Simulation summary

According to PBEsol, tantalum niobium carbide (TaNb2C3) (space group #12) (C2/m order with 50% unlike pairs) has a N(E) within ~0.4 eV of EF of 0.434 states/eV per atom and an energy difference ΔE with respect to the C2/m arrangement having 44% dissimilar-atom pairs of -0.404 meV per atom.